We ran r2SCAN on Co<sub>2</sub>Ni<sub>3</sub> (space group I4/mmm) and found that its net spin moment is 1.18 μ_B/atom.
We ran r2SCAN+rVV10 on Rb<sub>2</sub>MoF<sub>8</sub>(011) surface (space group Pnma) (remark: about 0.4 eV more on a face of like energy; the crystal distorts in a learned potential) and found that its electron affinity χ from a semilocal functional is 4.83 eV and its VBM depth below vacuum (semi-local functional) is 7.68 eV.